First-principles data

Task: estimate the LDA result for CuPt₇Zn (P312) (remark: doubtful: it includes the strain energy of another functional's geometry).
Answer: E_f -0.2 eV/atom

Task: estimate the LDA result for Pt2SeS3 (P-3m1) (remark: doubtful: it includes the strain energy of another functional's geometry).
Answer: E_f -0.6 eV/atom